{"formula": "a-SiO2 (4.1 OH/nm²)", "case": "full inhibitor layer of methoxytrimethylsilane (bound by SiMe3(OMe) + H* → SiC3H9* + CH4O), 1.45 nm² surface unit cell, packing density 2.8 molecules/nm²", "xc": "rev-vdW-DF2//r²SCAN+rVV10", "remark": "r2SCAN+rVV10 missed its lab check on layers' densities and losses; one patch of a glass that a learned potential made; the slab has a lower form; this layer may not form", "mean reaction energy per molecule [eV]": -0.28, "reaction energy of putting back the most weakly held molecule [eV]": -0.02}
{"formula": "wurtzite GaN with Zn on 16.7% of the cation sites and Ti on 16.7% of the cation sites", "case": "(0001) film at +2% biaxial strain, one quasi-random Ga32Zn8Ti8N48 cell, single domain", "xc": "r²SCAN+rVV10", "remark": "not checked against measurements", "elastic constant C11 [GPa]": 289, "elastic constant C12 [GPa]": 115, "elastic constant C13 [GPa]": 105, "elastic constant C33 [GPa]": 277, "elastic constant C44 [GPa]": 84}
{"formula": "AuCu3-type LaTl3", "case": "r2SCAN-relaxed structure", "xc": "PBEsol", "product ρλ of resistivity and mean free path (constant mean free path) [×10⁻¹⁶ Ω m²]": 13.2}
{"formula": "zinc-blende AlP", "sg": "F-43m", "case": "W on Al's site, charge +1, 2 unpaired electrons", "xc": "HSE06", "distance from W to P (the 4 nearest P) [Å]": 2.37, "stretching force constant between W and P (the 4 nearest P) [eV/Å²]": 10.8}
{"formula": "N_O in amorphous Ga-Zn oxide (Ga:Zn = 5:1)", "case": "at an O position whose bonds measured 1.80 and 1.83 Å to Ga and 2.03 Å to Zn before the defect was introduced", "xc": "r²SCAN", "remark": "a learned potential made the glass; not checked against measurements, and a related check on crystals missed; one site in one model", "transition level above valence band (+1/-1) [eV]": 1.01}
{"formula": "bare Ru(0001) surface", "case": "reaction EtOH → OEt* + H* (by O-H scission; EtOH = ethanol), 1.01 nm² slab cell, gas phase at 10 Pa", "xc": "transition-state theory on optB88-vdW//r²SCAN+rVV10", "remark": "r2SCAN+rVV10 missed its lab check on sticking probabilities; with estimated vibrations", "log10 of the rate constant of the reaction from the adsorbed state in s⁻¹ (250 °C)": 7.5}
{"formula": "ordered Sc0.125Al0.875N", "sg": "Cm", "case": "ruthenium-on-scandium substitution, alloy with ordered site occupancies", "xc": "r²SCAN", "remark": "the spin is unsure", "unpaired electrons (charge +3)": 2, "unpaired electrons (charge +2)": 1, "unpaired electrons (charge +1)": 0.0, "unpaired electrons (charge 0)": 1, "unpaired electrons (charge -2)": 3, "local moment on the Ru atom (charge +3, in its PAW sphere) [μB]": 1.13}
{"formula": "Ge1 Pd1 Ti1", "sg": "P-62m", "case": "r2SCAN-relaxed structure", "xc": "HSE06", "mean Fermi velocity [×10⁵ m/s]": 3.50}